DFT results

Task: estimate the MS2 result for Sc2TaNbO8 (space group No. 21) (remark: doubtful: it includes the strain energy of another functional's geometry).
Answer: mixing enthalpy with respect to I-4m2 ScTaO4 and I-4m2 ScNbO4 0.324 meV atom⁻¹